Q: What does PBE give for cubic AgCu2Sn (F-43m)?
A: The formation enthalpy is 0.1 eV atom⁻¹.